Computed values

- IrNb (space group P4/mmm, tetragonal): r2SCAN calculated density 14.95 g/cm^3, energy above the lowest-energy combination of other phases -1 meV per atom, cohesive energy of the solid 7.37 eV/atom, N(E<sub>F</sub>) 0.75 per eV per atom; vs observed: density = 15.2 g/cm³ (L1_0)
- CuMnInSe3 (space group Cm): r2SCAN+rVV10 calculated density 5.35 g/cm^3, energy above the lowest-energy combination of other phases 24 meV per atom, cohesive energy of the solid 3.70 eV/atom
- BiCs<sub>3</sub> (space group Fm-3m, cubic): r2SCAN+rVV10 calculated density 5.14 g/cm^3, energy above the lowest-energy combination of other phases -106 meV per atom, cohesive energy of the solid 1.75 eV/atom; vs observed: density = 4.92 g/cm³ (β)
- AgLaF<sub>4</sub> (space group P4/mmm, tetragonal): r2SCAN calculated density 5.61 g/cm^3, energy above the lowest-energy combination of other phases 58 meV per atom, cohesive energy of the solid 5.05 eV/atom